DFT results

Ti2NAs (space group P6_3/mmc), Bi-for-Ti substitution, 1 out of 16 / HSE06 / density of electronic states g(E) within roughly 0.4 eV on either side of the Fermi level 0.310 states/eV per atom
CaZr3N4 (space group P63/mmc), Ti substituting for Zr (site 2 of 2), 1 in 18 / r²SCAN / unit-cell parameter a 3.256 Å / unit cell dimension c 21.82 Å / average distance from the dopant site to its 6 nearest neighbors 2.195 Å / ΔV_atom/V_atom -0.860 %
Y3NiIn5 (space group P-62m), (10-10)-oriented surface, 19.1 Å thick / r²SCAN / workfunction 3.72 eV
BaBi3 (space group Pm-3m), (311)-oriented surface, 6.1 Å thick / r²SCAN / density of electronic states g(E) within roughly 0.2 eV on either side of the Fermi level 0.374 states/eV per atom
Cs2PdHgCl6 (space group I4/mmm), (100)-oriented surface, 11.1 Å thick / HSE03 / computed direct band gap 2.477 eV
ScAg3P2O8 (space group C2/m) / vdW-DF-cx / formation energy per atom -1.96 eV/atom
Hf2WTiO8 (space group Pm), Nb substituting for Hf (site 1 of 2), 1 in 4 / HSE06 (remark: doubtful) / substitutional energy 3.00 eV
V5Sn (space group Cmmm), (100)-oriented surface, 6.5 Å thick / r2SCAN+D3(BJ) / workfunction 4.86 eV
Y2Mo2Ge2C, film, in (100) orientation,, slab thickness of about 9 Å, indexed in the ordered cell, Mo atoms nearest the surface replaced with W / r²SCAN / density of electronic states g(E) within roughly 0.2 eV on either side of the Fermi level 0.506 states/eV per atom
Nb6Mo5Ru (space group Immm) / r2SCAN+D3(BJ)-ATM / formation energy per atom -0.19 eV/atom
BaZn2Al5 (space group Immm), (010)-oriented surface, 11.0 Å thick / HSE06 / computed electronic band gap 0.00 eV
Pd3AsSe (space group C2/m) / OFR2 / density of electronic states g(E) within roughly 0.2 eV on either side of the Fermi level 0.584 states/eV per atom
Mg2Ga (space group P63/mmc) / r²SCAN / unit-cell parameter a 3.148 Å / unit cell dimension c 14.19 Å
In4Al4S7I (space group P1), near configuration / r²SCAN (remark: doubtful: it includes the strain energy of another functional's geometry) / pair association energy (negative favors association) 0.442 eV
InAlTe3 (space group P2_1/c) / PET-OMAD-S (machine-learned potential) / compression modulus 22 GPa
La2AuAl6Ge4 (space group R-3m) / PET-OMAD-S (machine-learned potential) / compression modulus 76 GPa
Pt2Al3 (space group P-3m1), Si-for-Pt substitution, 1 out of 18 / r²SCAN / density of electronic states g(E) within roughly 0.4 eV on either side of the Fermi level 0.161 states/eV per atom
Mg3ScNi4 (space group P4/mmm) / PBEsol / cell volume per atom 14.1 Å^3/atom
β-silver gallium oxide, Cd-for-Ga substitution, 1 out of 8 / PBEsol (remark: doubtful) / substitutional energy 3.39 eV
BaCoGa4 (space group Pmma), Cu-for-Co substitution, 1 out of 4 / PBEsol / substitutional energy 0.42 eV
Ca2Rh2Sb (space group C2/c), (100)-oriented surface, 14.4 Å thick / r²SCAN / density of electronic states g(E) within roughly 0.2 eV on either side of the Fermi level 0.369 states/eV per atom
Sc4SbTe2S2 (space group C2/m) / PET-OMat-S (machine-learned potential) / compression modulus 55 GPa
GdCu2O4 (space group I41/a), N substituting for O, 1 in 16 / r²SCAN (remark: doubtful: it includes the strain energy of another functional's geometry) / substitutional energy 3.92 eV
Ti2FeIr (space group Fm-3m) / r²SCAN / density of electronic states g(E) within roughly 0.2 eV on either side of the Fermi level 0.451 states/eV per atom / Fermi-surface average of vF 3.885 10⁵ m/s / spin polarization near the Fermi level 51.79 % / largest local magnetic moment (spin contribution) 1.957 Bohr magnetons
PbZn2CdSSe3 (space group Pmm2) / PBEsol / relative permittivity εr (electronic contribution, averaged over directions) 7.859 / static refractive index n(0) averaged over directions 2.803
SnHfSe3 (space group P21/m), sheet, 1 layer / optB88-vdW / E_vac − E_VBM 5.36 eV
boron nitride (space group P-6m2) / r2SCAN+rVV10 / unit-cell parameter a 2.500 Å / calculated density 2.340 g/cm^3 / average nearest-neighbour interatomic distance 1.444 Å / average distance from B to its 3 nearest neighbors 1.444 Å [observed: a = 2.504, c = 6.661 Å (α, hexagonal); BN (phase not stated): density = 2.2 g/cm³ (293 K)]
Sc5RhPd4 (space group P4/mmm), (101)-oriented surface, 12.8 Å thick / HISS / workfunction 3.52 eV
Pt2Co5Al7 (space group P2/m) / TPSS / computed electronic band gap 0.00 eV
ZrNbAlC (space group P6_3mc), In-for-Al substitution, 1 out of 8 / r²SCAN / unit-cell parameter a 3.199 Å / unit cell dimension c 14.41 Å / average distance from the dopant site to its 12 nearest neighbors 3.104 Å / ΔV_atom/V_atom 0.909 %
SrAl2Te4 (space group I422), neutral vacancy on the Al sublattice, 28 atoms per supercell, pure elements as reference / r²SCAN / defect formation enthalpy ΔHf 3.47 eV
SrMg2Rh (space group Cmcm) / HSE06 / density of electronic states g(E) within roughly 0.4 eV on either side of the Fermi level 0.415 states/eV per atom